- monoclinic ordered Ga0.5Al1.5O3 [Cm, #8], -0.8% uniaxial strain along [001]: PBEsol electron effective mass 0.35 m_e
- tetragonal Sn3CdO4 [P4mm, #99]: rVV10 electron effective mass 1.03 m_e
- ZnSnO2 [P21/m]: mBJ electron effective mass 0.49 m_e
- SiO2 [Pna21], +0.75% shear strain between [100] and [010]: PBE electron effective mass 0.55 m_e [measured: SiO2 (amorphous): electron mass 0.5 m_e (film, tunnelling effective mass, thermally grown thin oxide, Fowler-Nordheim tunnelling)]
- tetragonal YSc2InN4 [I4/mmm, #139], +4.5% shear strain between [110] and [001]: r2SCAN+rVV10 electron effective mass 0.35 m_e
- BiAs5Se2Te7, sheet: BLYP electron effective mass 0.13 m_e
- orthorhombic MgSiN2 [Pna2_1, #33], +0.8% biaxial strain in the (001) plane: PBE electron effective mass 0.34 m_e
- orthorhombic ordered W0.75Mo0.25S2 [Pmm2, #25]: GFN1-xTB (tight binding) electron effective mass 0.82 m_e
- tetragonal Cu2AlGaS4 [I-4, #82], -3% biaxial strain in the (001) plane, other dimensions held: PBE+D3 electron effective mass 0.20 m_e
- rhombohedral ScGaO3 [R3c, #161], -1% uniaxial strain along [0001]: PBEsol electron effective mass 0.49 m_e
- SnHfO4 [P-421m], +1.5% uniaxial strain along [110]: r²SCAN electron effective mass 0.42 m_e
- tetragonal ScTaO4 [P-4m2, #115]: PBE (remark: doubtful) electron effective mass 0.69 m_e
- tetragonal Sr2CaTi2O7 [I4mm, #107], +2.25% biaxial strain in the (100) plane: revPBE electron effective mass 0.63 m_e
- orthorhombic InGa3P2As2 [Pmm2, #25], +1% biaxial strain in the (001) plane: GLLB-SC electron effective mass 0.07 m_e
- monoclinic HfCl4 [P2/c, #13]: r²SCAN (remark: doubtful) electron effective mass 3.18 m_e
- tetragonal ordered Na0.5Li0.5H [P4/mmm, #123], -2% biaxial strain in the (001) plane: PBEsol electron effective mass 0.44 m_e
- monoclinic LaYNb2O8 [C2, #5], +2.25% shear strain between [001] and [010]: PBE (remark: doubtful) electron effective mass 1.47 m_e
- GeSi5 [P3m1], +2% uniaxial strain along [0001], other dimensions held: LDA electron effective mass 0.27 m_e
- hexagonal Pb3GaPO7 [P6_3mc, #186]: PBE electron effective mass 0.60 m_e
- tetragonal SnTiSi2O8 [I-4m2, #119]: PBE electron effective mass 0.49 m_e
- rhombohedral ordered In0.6Al0.4P [R3m, #160], +1.2% biaxial strain in the (0001) plane: PBE electron effective mass 0.10 m_e
- tetragonal CaFCl [P4/nmm, #129], +0.75% biaxial strain in the (001) plane: optB88-vdW electron effective mass 0.78 m_e
- InAlSb2 [Cm]: PBE electron effective mass 0.05 m_e
- gamma-Li3PO4, -1% biaxial strain in the (001) plane: PBEsol electron effective mass 0.62 m_e